DFT results

We ran hybrid DFT (HSE06) on ordered Ba0.5Sr1.5MgAs1.5P0.5 (space group Cm, no. 8) (remark: doubtful: it includes the strain energy of another functional's geometry) and found that its energy of mixing from BaSr3Mg2As4 and BaSr3Mg2P4 in the Cm structure is -2.926 meV/atom.